r2SCAN+rVV10 gives hexagonal HgO a rms displacement at 298 K (Hg, c) of 0.129 Å, a rms displacement at 298 K (Hg, perpendicular to c) of 0.126 Å, a rms displacement at 298 K (O, c) of 0.143 Å and a rms displacement at 298 K (O, perpendicular to c) of 0.144 Å.
r2SCAN predicts that ZnCuAgF6 (P-31c) (for T = 300 K) has a median free path (heat carriers) of 7.6 nm, a median speed (heat carriers) of 1.7 km/s and a median lifetime (heat carriers) of 3.9 ps.
r2SCAN+U predicts that monoclinic VLaO3 has a hole mass (along c) of 3.2 m_e and a hole mass (along b) of 5.5 m_e. Experiment gives VLaO3 (Pnma) a hole mass of 17 m_e (polycrystal, from transport data).
r2SCAN + spin-orbit coupling predicts that NiFeHf4 (I422) has an orbital moments (spins along c, Hf) of -0.020 μB, an orbital moments (spins along [110], Hf) of -0.009 μB, an orbital moments (spins along [110], Fe) of 0.011 μB and an orbital moments (spins along [110], Ni) of 0.010 μB.
r2SCAN + spin-orbit coupling gives Ni2ScB2 (I4/mmm) a magnetic anisotropy energy of -0.0087 meV per magnetic atom.
r2SCAN predicts that Ba3La2C5O15F2 (C2/m) (for T = 300 K) has a median free path (heat carriers) of 13 nm and a median lifetime (heat carriers) of 4.9 ps.
r2SCAN+rVV10 shifted to the HSE06 gap gives C4H4BrCuO4PS (P2_1/c) an onset of direct absorption at 10 per μm of 5.59 eV.
r2SCAN+rVV10 with HSE06 band edges gives Nb_Te in Te2SO7 (Pmn2_1) (in the growth environment that most promotes this defect) (remark: further charges may be stable) a formation energy with Fermi level in mid gap of 0.84 eV.
r2SCAN + spin-orbit coupling predicts that RhCoLaP2 (I-4m2) has an orbital moments (spins along c, Co) of 0.042 μB and an orbital moments (spins along [1 −1 0], Co) of 0.045 μB.
r2SCAN+rVV10 predicts that HgKF (P4/nmm) has a quadrupole coupling size (Hg) of 29.6 MHz and a highest NQR line (Hg) of 14.8 MHz.
r2SCAN predicts that Au2IrSc (P4/mmm) has a quadrupole coupling size (Ir) of 235 MHz, a highest NQR line (Ir) of 118 MHz, a field gradient Vzz (Au) of 16.9 ×10²¹ V/m², a field gradient's asymmetry (Au) of 0.10, a quadrupole coupling size (Au) of 223 MHz and a highest NQR line (Au) of 112 MHz.
r2SCAN + spin-orbit coupling predicts that WVAs4 (Cm) has an orbital moments (spins along [0.71 0 1], V) of -0.024 μB and an orbital moments (spins along [0.71 0 1], W) of -0.011 μB.
r2SCAN+U gives a random alloy of ZnV1.75Al0.25O4 (I41/a) a net spin moment of 0.00 μB/atom.
DD-RSH-CAM predicts that N_S in HgCu2SiTe3S (Cm) has a transition level above valence band (0/-1) of 0.20 eV and a transition level below conduction band (0/-1) of 0.77 eV.
r2SCAN+rVV10 predicts that K4AuICl2 (P2/m) has a field gradient Vzz (Au) of 4.13 ×10²¹ V/m², a field gradient's asymmetry (Au) of 0.30, a quadrupole coupling size (Au) of 54.6 MHz and a highest NQR line (Au) of 27.7 MHz.
r2SCAN + spin-orbit coupling gives MnZn2 (I41/amd) an orbital moments (spins along c, Mn) of 0.010 μB and an orbital moments (spins along a, Mn) of 0.010 μB.
r2SCAN gives Ir-193 Moessbauer spectrometry of IrIn2O6 (Pnnm) a quadrupole splitting (Ir) of -3.39 mm/s and a field gradient Vzz (Ir) of -21.9 ×10²¹ V/m².
r2SCAN gives laffittite (HgAgAsS3) a rms displacement along one axis at 298 K (Ag) of 0.184 Å, a rms displacement along one axis at 298 K (Hg) of 0.177 Å, a rms displacement along one axis at 298 K (As) of 0.119 Å and a rms displacement along one axis at 298 K (S) of 0.124 Å.
r2SCAN + spin-orbit coupling predicts that Ag2TcF6 (P42/mnm) has an orbital moments (spins along c, Tc) of -0.051 μB and an orbital moments (spins along a, Tc) of -0.055 μB.
r2SCAN+U gives WAlSr2O6 (I4/mmm) a rms displacement along one axis at 0 K (Sr) of 0.040 Å, a rms displacement along one axis at 0 K (Al) of 0.042 Å, a rms displacement along one axis at 0 K (W) of 0.025 Å and a rms displacement along one axis at 0 K (O) of 0.058 Å.
r2SCAN predicts that Au-197 Moessbauer spectrometry of AuAgScCa (P4mm) has a quadrupole splitting (Au) of -0.90 mm/s, a field gradient Vzz (Au) of -8.48 ×10²¹ V/m² and a field gradient's asymmetry (Au) of 0.00.
r2SCAN with HSE06 band edges predicts that Li on Hf's site in Li2HfO3 (C2/c) (in the growth that favours it most) has a formation energy with Fermi level at valence band top (charge -2) of 6.44 eV and a formation energy with Fermi level at valence band top (charge -3) of 8.37 eV.
r2SCAN+rVV10 shifted to the HSE06 gap predicts that C10H6N2O4S2 (P21/c) has a direct absorption at 589 nm of 9.8 per μm.
r2SCAN + spin-orbit coupling gives Al5GaFe10 (I422) a magnetic anisotropy constant of 0.22 MJ/m³, a magnetic anisotropy energy of 0.028 meV per magnetic atom, a magnetic anisotropy field of 0.40 T, a magnetic hardness parameter of 0.38 and a bound on the energy product of 315 kJ/m³.
r2SCAN gives Au2PdGe4 (P2/m) a quadrupole coupling size (Au) of 135 MHz and a highest NQR line (Au) of 75.7 MHz.
r2SCAN+rVV10 shifted to the HSE06 gap predicts that C18H14BrNO2 (P-1) has a Abbe number of 6.8.
r2SCAN + spin-orbit coupling gives Cu3Pt4Mn (I4/mmm) an orbital moments (spins along a, Mn) of 0.047 μB, an orbital moments (spins along [0 1 0.64], Mn) of 0.033 μB and an orbital moments (spins along [0 1 0.64], Pt) of -0.005 μB.
r2SCAN+rVV10 gives MnMg3Te4 (P-4m2) a rms displacement along one axis at 0 K (Mg) of 0.064 Å, a rms displacement along one axis at 0 K (Mn) of 0.054 Å and a rms displacement along one axis at 0 K (Te) of 0.045 Å.
r2SCAN with HSE06 band edges predicts that O_N in ZrMgN2 (I4_1/amd) (in the growth environment that most promotes this defect) (remark: further charges may be stable) has a formation energy with Fermi level in mid gap of -0.42 eV.
r2SCAN+rVV10 gives VFeSe2 (P-4m2) a rms displacement along one axis at 0 K (Fe) of 0.045 Å, a rms displacement along one axis at 0 K (V) of 0.044 Å and a rms displacement along one axis at 0 K (Se) of 0.044 Å.
r2SCAN gives AgSr6Ba2 (Fm-3m) a field gradient Vzz (Sr) of -3.76 ×10²¹ V/m², a field gradient's asymmetry (Sr) of 0.28, a quadrupole coupling size (Sr) of 27.7 MHz and a highest NQR line (Sr) of 4.59 MHz.
r2SCAN gives Al2Ru3Sc (Cmmm) a lowest plasmon of 17.57 eV.